Simulation summary

Calculations on N_O with an additional H near the a-SiO2/a-InGaZnO4 interface, model 2 (at a depth of 1.5 Å in amorphous InGaZnO4 from interface 1) with r2SCAN meta-GGA (remark: one site in one model; the passivant doesn't stay bonded at the defect; its depth differs with its charge; this method missed its lab check) yield an O-H bond length, charge state +4 of 0.976 angstrom, a harmonic O-H stretch wavenumber, charge state +4 of 3534 cm-1, an O-H stretching-mode wavenumber including anharmonicity, charge state +4 of 3310 cm-1, an O-D stretch frequency in the harmonic approximation, charge state +4 of 2573 cm-1 and an anharmonic fundamental O–²H stretch wavenumber, charge state +4 of 2455 cm-1.